Calculated properties

compound; space group; method; result
Ga5PdSc3; P-62m; r²SCAN; "mean Bader basin volume V_Bader of Sc 11.8 Å³; mean Bader basin volume V_Bader of Pd 21.7 Å³; mean Bader basin volume V_Bader of Ga 19.8 Å³"
Cs7O2Br3; I4/mmm; r2SCAN+rVV10 shifted to the HSE06 gap; "RI (long-wavelength limit) 1.70; high-frequency dielectric constant ε∞ 2.89; n(589 nm) 1.75; static electronic birefringence 0.040; birefringence at 589 nm 0.074; photon energy at which the direct absorption coefficient reaches 1 μm⁻¹ 3.19 eV"